Calculated properties

When migration of the P interstitial in tantalum nitride (P-62m, No. 189) (P substitutional on a N site by kick-out in the ground state, highest saddle of [001] migration, P coordinated by 5 Ta + 5 N, host N atoms off their lattice sites) is calculated with r2SCAN meta-GGA, the partial charge on phosphorus from Bader analysis is -1.24 e and the Bader atomic volume of phosphorus is 15.6 Å³.
When a P_Si center in hafnium silicate (I4_1/amd, No. 141) (charge -1, atom: P with 3 O at 1.57 to 1.59 Å and 1 Si at 2.31 Å, part of the defect) is calculated with r2SCAN meta-GGA, the ground-state Bader charge of P is 2.29 e.
When a surface P atom (bonded to H and 3 In; 0.4 Å below the adsorbate-free surface's top heavy atom) beside the adsorbed product of the step H2S → SH* + H* (H2S dissociates at a bond to H) on clean InP(110) (adsorption density 0.68 nm⁻²) is calculated with r²SCAN on r²SCAN+rVV10 geometries (remark: the product may have lower forms), the Bader charge on P in the ground state is -0.17 e and the final-state Bader charge of P, including the core-hole charge is -0.53 e.
We ran r2SCAN meta-GGA on P replacing Ta at the peak of the γ-surface path for a 1/2[1-11] displacement on (110) in tantalum (Im-3m, No. 229) and found that its Bader charge on P at the site closest to the fault plane is -1.47 e, its distance between phosphorus and its closest atom, for P on the site nearest the fault plane is 2.617 angstrom, its Bader charge on P in the bulk-like region far from the fault is -1.37 e, its distance between P and its closest neighboring atom, far from the fault is 2.788 angstrom and its V_rel (far from the fault) is -5.7 Å³.
When the (O_P + Mg_Ga) complex in gallium phosphide (charge -2, atom: P with 3 Ga at 2.32 to 2.34 Å and 1 Mg at 2.58 Å, 2.6 Å from the defect) is calculated with r2SCAN meta-GGA, the ground-state Bader charge of P is -0.99 e and the P Bader charge variation ΔQ with respect to the perfect lattice is -0.19 e.
We ran r2SCAN meta-GGA on a vanadium dopant on a Si site complexed with a P dopant on a C site in 4H-silicon carbide (4H polytype, charge +2, on the C site with 4 Si at 1.89 Å and the Si site with 4 C at 1.88 to 1.89 Å, atom: P with 3 Si at 2.18 Å and 1 V at 2.34 Å, part of the defect) and found that its ground-state Bader charge of P is -1.69 e.
When cleavage through a sheet of P on N sites in the (100) plane of TiN (Fm-3m) (2.79 P per nm² or 1 per 4 primitive cells of the plane, neutral cell, cut between atomic planes 2.12 Å apart, with Ti and N outermost on both sides, with P on the relaxed surface after cleaving) is calculated with r2SCAN meta-GGA, the partial charge on phosphorus from Bader analysis is -1.44 e, the shortest P-Ti interatomic distance is 2.467 angstrom and the P height above the topmost host atom is 0.96 angstrom.
We ran r2SCAN meta-GGA on substitutional phosphorus on an zirconium site in a-Cu50Zr50 (arithmetic mean over sites) (remark: a learned potential made the glass) and found that its Bader partial charge of phosphorus is -1.36 e, its volume of the Bader basin of P is 18.8 Å³, its magnetic moment of P is 0 Bohr magnetons and its minimum interatomic distance to P is 2.30 angstrom.
When P bound to the Hf vacancy in hafnium nitride (Fm-3m, No. 225) (P in 1-fold N coordination) is calculated with r2SCAN meta-GGA, the partial charge on phosphorus from Bader analysis is -0.12 e and the Bader atomic volume of phosphorus is 15.2 Å³.